Computed values

According to r²SCAN, WTeO₆ (space group R-3, #148) has a formation energy of -1.60 eV per atom. According to r²SCAN+rVV10, LiTlNpCl₅ (space group C2/c, #15) has a formation energy of -2.02 eV per atom. At the r²SCAN level, SrYPdSe₃ (space group Cmcm, #63) shows a formation energy of -1.70 eV per atom. At the r²SCAN level, FeNi₄Pt (space group C2/m, #12) shows a formation energy of -0.14 eV per atom. According to r²SCAN, Y2NiAu (space group Amm2) has a formation energy of -0.64 eV per atom. At the r²SCAN level, Hf₃Ru₄Zn (space group P4/mmm, #123) shows a formation energy of -0.66 eV per atom. According to r²SCAN+rVV10, TaNb2Te4Se2 (space group P3m1) has a formation energy of -0.64 eV per atom. According to r²SCAN, Ca₂Ir₂Si₂B (space group C2/m, #12) has a formation energy of -0.87 eV per atom. At the r²SCAN level, Ca₄Al₂Sn₅ (space group P2/m, #10) shows a formation energy of -0.49 eV per atom. At the r²SCAN+U level, spinel zinc manganite shows a formation energy of -1.97 eV per atom. In experiments on ZnMn2O4 (I41/amd), the formation enthalpy is -1337 kJ/mol (hetaerolite, 298.15 K). At the r²SCAN level, CrPd14Al (space group P4/mmm) shows a formation energy of -0.20 eV per atom. At the r²SCAN level, La₂CuGa₁₀ (space group I4/mmm, #139) shows a formation energy of -0.49 eV per atom. According to r²SCAN, Pd6AlSn2 (space group P-62m) has a formation energy of -0.62 eV per atom. At the r²SCAN level, SrTiSi₂O₇ (space group Cmcm, #63) shows a formation energy of -3.22 eV per atom. At the r²SCAN level, Mg14CrSb (space group P-6m2) shows a formation energy of 0.00 eV per atom. According to r²SCAN, Y₅Rh₁₅B₄ (space group P4/mmm, #123) has a formation energy of -0.78 eV per atom. At the r²SCAN level, La₂Rh₄PdGe₃ (space group P-4m2, #115) shows a formation energy of -0.86 eV per atom. At the r²SCAN level, La₂Mg₃Zn₃Ge₃ (space group P-62m, #189) shows a formation energy of -0.61 eV per atom. According to r²SCAN+rVV10, AgSe₆I₂ (space group P-1, #2) has a formation energy of -0.04 eV per atom. According to r²SCAN+rVV10, Cr2TiSe6 (space group C2/m) has a formation energy of -0.85 eV per atom. At the r²SCAN level, La₃Ni₄Ge₂ (space group C2/m, #12) shows a formation energy of -0.54 eV per atom. According to r²SCAN+rVV10, PdC₆N₄H₈Cl₂ (space group P-1, #2) has a formation energy of -0.14 eV per atom. At the r²SCAN level, Rh₄Sn₃Te (space group Pm, #6) shows a formation energy of -0.50 eV per atom. At the r²SCAN+U level, Ca2CrWO6 (space group P-1) shows a formation energy of -2.77 eV per atom.